Simulation summary

## InGaZnO4 in the amorphous phase, O atom (bonded to 2 In and 1 Ga; 2.94 Å from the defect) at an O vacancy (charge 0; the missing O was bonded to 1 In and 3 Zn; nearest metals Zn at 1.6 Å, Zn at 1.8 Å, In at 1.9 Å, Zn at 2.5 Å and Ga at 3.3 Å)
LAK on r²SCAN geometries results
remark: such values missed their lab check; a learned potential made the glass
¹⁷O quadrupolar coupling constant C_Q: 4.35 MHz